Computed values

NbSi2C3 (P63mc) by r²SCAN+SOC => density of states within about 0.4 eV of the Fermi level 0.307 states/eV per atom
AlPdPt2 (Fmmm) by HSE06 => density of states within about 0.4 eV of the Fermi level 0.403 states/eV per atom
Ba2Zn4Bi3P (C222) by r2SCAN => density of states within about 0.4 eV of the Fermi level 0.297 states/eV per atom, highest zone-centre vibration of the computed cell 200.5 cm⁻¹, energy of mixing from BaZn2Bi2 and BaZn2P2 in the I4/mmm structure 31.39 meV/atom
SrZnInGa2 (C2) by LDA => density of states within about 0.4 eV of the Fermi level 0.314 states/eV per atom
CdCu4O6Sr (Pmm2), under biaxial strain of +3.6% in the (001) plane by HSE06 => density of states within about 0.4 eV of the Fermi level 0.231 states/eV per atom, energy relative to the unstrained cell 23.75 meV/atom, mean in-plane stress, positive in tension 8.463 GPa
ordered ScAgAl0.5In0.5 (Pm) by PBEsol (remark: doubtful: it relaxed to a cell whose proportions differ from the given one's by over 8%) => density of states within about 0.4 eV of the Fermi level 0.688 states/eV per atom, highest zone-centre vibration of the computed cell 274.7 cm⁻¹, energy of mixing from ScAgIn and ScAgAl in the P-6m2 structure 11.16 meV/atom
Al2C3GaW6 (Cm) by r2SCAN => density of states within about 0.4 eV of the Fermi level 0.577 states/eV per atom, highest zone-centre vibration of the computed cell 712.6 cm⁻¹, energy of mixing from W2GaC and W2AlC in the R3m structure 3.031 meV/atom
CoV5 (P2/m) by r²SCAN+rVV10 => density of states within about 0.4 eV of the Fermi level 1.041 states/eV per atom
Rh3MgIn2 (P-3m1) by WC => density of states within about 0.4 eV of the Fermi level 0.268 states/eV per atom
ScSn2Y (Pm) by HSE03 => density of states within about 0.4 eV of the Fermi level 0.494 states/eV per atom
ScNi3B2 (P6/mmm) by r²SCAN-L => density of states within about 0.4 eV of the Fermi level 0.641 states/eV per atom
SSnTe7Zr3 (P3m1), -3.6% (0001) biaxial strain, out-of-plane dimension fixed by rVV10 => density of states within about 0.4 eV of the Fermi level 0.458 states/eV per atom, energy relative to the unstrained cell 23.86 meV/atom, mean in-plane stress, positive in tension -3.438 GPa
MnZn3Zr2 (R-3m) by PBEsol+SOC => density of states within about 0.4 eV of the Fermi level 0.772 states/eV per atom, largest spin moment on one atom 2.577 μB, largest orbital moment on one atom, in size 0.013 μB
CoMn2Ni (P4/mmm) by mBEEF => density of states within about 0.4 eV of the Fermi level 0.483 states/eV per atom, spin polarisation near the Fermi level 41.76 %, largest spin moment on one atom 3.524 μB
Co3Cr (Pm-3m) by r2SCAN => density of states within about 0.4 eV of the Fermi level 0.925 states/eV per atom, spin polarisation near the Fermi level -15.18 %, highest zone-centre vibration of the computed cell 316.4 cm⁻¹, largest spin moment on one atom 3.034 μB
NiV (P2/m), using the VRh cell parameters by HSE06 => density of states within about 0.4 eV of the Fermi level 0.862 states/eV per atom, highest zone-centre vibration of the computed cell 223.9 cm⁻¹
RuSiTi (Pnma) by mBEEF => density of states within about 0.4 eV of the Fermi level 0.428 states/eV per atom
GeS (P21/m) by vdW-DF3-opt2 => density of states within about 0.4 eV of the Fermi level 0.100 states/eV per atom
ordered Ta0.5Nb0.5Co2Al3 (I4/mmm), under biaxial strain of +1% in the (100) plane by PBEsol => density of states within about 0.4 eV of the Fermi level 0.530 states/eV per atom, energy relative to the unstrained cell 2.400 meV/atom, mean in-plane stress, positive in tension 2.923 GPa
Ge2Pb7Sn3 (Cm) by HSE06 => density of states within about 0.4 eV of the Fermi level 0.178 states/eV per atom
AsHf2SiTe2 (P-4m2) by rVV10 => density of states within about 0.4 eV of the Fermi level 0.255 states/eV per atom
Au2GeMnSe4 (I-42m) by LDA => density of states within about 0.4 eV of the Fermi level 0.275 states/eV per atom, spin polarisation near the Fermi level 13.37 %, largest spin moment on one atom 3.977 μB
Mn6SSe4Te (Cm) by vdW-DF2 => density of states within about 0.4 eV of the Fermi level 0.701 states/eV per atom, spin polarisation near the Fermi level -47.97 %, largest spin moment on one atom 4.291 μB
ordered Hf2Zr0.5Ti0.5N2 (P2/m) by r²SCAN+D3(BJ)-ATM => density of states within about 0.4 eV of the Fermi level 0.407 states/eV per atom, energy of mixing from Hf2ZrN2 and Hf2TiN2 in the R-3m structure 11.40 meV/atom